Simulation summary

We ran r²SCAN on NSc2 (P63mc) (under biaxial strain of +3.6% in the (11-20) plane) and found that its atomic volume is 17.0 Å³/atom.